formula  symmetry  system  functional  remark  result
Ca-Zn-In compound Ca₄Zn₃In  I4/mmm  neutral calcium antisite on the indium site (CaIn), 32-site supercell  GGA-PBEsol  -  density of states within about 0.4 eV of the Fermi energy 0.682 states/eV per atom
Li3SbNi2O6  C2/m  (010) surface, 4.5 Å film  GGA-PBEsol  -  specific surface energy 1.3 J/m²
chalcopyrite SnCdAs₂  I-42d  aluminum at the cadmium position (AlCd), site fraction 1/8  GGA-PBEsol  doubtful  substitution energy E_sub -0.3 eV
Mg-La-Pd-Ag compound MgLaPdAg  R3m  -  OFR2  doubtful: it includes the strain energy of another functional's geometry  formation energy -0.5 eV per atom
Ba-Cu-Zn compound Ba₂CuZn  P6₃/mmc  (10-10) slab, thickness t = 3.9 Å  r²SCAN  -  average nearest-neighbour interatomic distance 2.839 Å; separation of the film's two opposite outermost atomic planes 2.870 Å; shortest interatomic contact 2.536 Å
Ca-Ir compound Ca₄Ir  I4₁/amd  (0 0 1) slab, thickness t = 4.0 Å  HSE  -  density of states within about 0.4 eV of the Fermi energy 0.548 states/eV per atom
Y-Sc-Pd compound YScPd  P-62m  (10-10) slab, thickness t = 6.1 Å  GGA-PBEsol  -  work function Φ 3.1 eV
TiPdNiAu  -  (100) film, about 8 Å thick, with Cd for the outermost Au  HSE  -  work function Φ 4.2 eV